{"formula": "KRbU2O6", "sg": "Fm-3m, no. 225", "xc": "LDA+U+SOC", "remark": "doubtful", "average electron effective mass [m₀]": 1.46}
{"formula": "NbI3Br", "sg": "C2/m, no. 12", "xc": "HSE06+D3", "average distance d_avg from Nb to the 7 nearest atoms [Å]": 2.774}
{"formula": "Nb5Mo", "sg": "P4/mmm, no. 123", "xc": "MACE-MPA-0 (machine-learned potential)", "remark": "without LO-TO splitting", "highest phonon wavenumber at q = 0 (without LO–TO splitting) [cm⁻¹]": 227}
{"formula": "BaAgSbSe3(0 1 0) slab", "sg": "P2_1/m, no. 11", "case": "12.7-Å-thick slab", "xc": "DFT (PBEsol)", "electron affinity [eV]": 3.43}
{"formula": "Mg3CdZn2O6", "sg": "P-4m2, no. 115", "case": "Cu at the Mg position (site 2 of 2), substituted fraction x = 1/12", "xc": "DFT (PBEsol)", "net spin magnetic moment per cell [Bohr magnetons]": 1, "largest local spin magnetic moment μ_spin [Bohr magnetons]": 0.584}
{"formula": "AuIn2", "sg": "Fm-3m", "case": "Ru substituting for In, 12.5% Ru", "xc": "HSE06 hybrid DFT", "average DOS within approximately ±0.4 eV of the Fermi level [states/eV per atom]": 0.402, "DOS spin polarization near EF [%]": -12.66, "largest local spin magnetic moment μ_spin [Bohr magnetons]": 2.222}
{"formula": "BaHfF6", "sg": "Cmme, no. 67", "xc": "HSE06 hybrid DFT", "remark": "doubtful: two programs disagree under PBEsol", "⟨dNN⟩ [Å]": 2.139, "lattice parameter a [Å]": 7.592, "b-axis length [Å]": 11.35}
{"formula": "Au2Cu", "sg": "P-62m", "xc": "DFT (PBEsol)", "volume per atom [Å³/atom]": 15.2}
{"formula": "spinel Rb2HgC4N4", "case": "B at the C position, substituted fraction x = 1/16", "xc": "r2SCAN meta-GGA", "net spin magnetic moment per cell [Bohr magnetons]": 1, "largest local spin magnetic moment μ_spin [Bohr magnetons]": 0.133}
{"formula": "Mg2NiAg(1 1 0) slab", "sg": "P4/mmm, no. 123", "case": "19.5-Å-thick slab", "xc": "r2SCAN meta-GGA", "surface energy per unit area [J m⁻²]": 1.15}
{"formula": "Sc3Pd12In", "sg": "P4/mmm, no. 123", "case": "Zn at the Pd position (site 4 of 5), x_Zn = 8.33%", "xc": "r2SCAN meta-GGA", "average DOS within approximately ±0.4 eV of the Fermi level [states/eV per atom]": 0.362}
{"formula": "HfWC", "sg": "P31m, no. 157", "case": "neutral W-on-Hf antisite defect, 27-atom supercell, referenced to the pure elements", "xc": "r2SCAN+SOC", "remark": "doubtful: it includes the strain energy of another functional's geometry", "defect formation energy [eV]": 1.02}
{"formula": "TiRuRhZn", "sg": "P4mm", "xc": "TM", "average DOS within approximately ±0.2 eV of the Fermi level [states/eV per atom]": 0.527, "Fermi velocity averaged over the Fermi surface [10⁵ m/s]": 3.934}
{"formula": "LiFeAl2O6", "sg": "C2/m, no. 12", "case": "Mn at the Fe position, substituted fraction x = 1/5", "xc": "DFT (PBEsol)", "remark": "not the ground state", "net spin magnetic moment per cell [Bohr magnetons]": 14, "largest local spin magnetic moment μ_spin [Bohr magnetons]": 2.316}
{"formula": "BaMgAu", "sg": "P-62m, no. 189", "xc": "DFT (PBEsol)", "formation energy [eV/atom]": -0.53}
{"formula": "In3PAs2(1 0 0) slab", "sg": "Imm2, no. 44", "case": "8.5-Å-thick slab", "xc": "r2SCAN meta-GGA", "⟨dNN⟩ [Å]": 2.566, "slab thickness between the outermost nuclei [Å]": 7.018, "smallest interatomic separation [Å]": 2.522}